{"formula": "BaAc2P2", "sg": "P4/nmm", "xc": "r²SCAN", "volume [Å³/atom]": 38.7}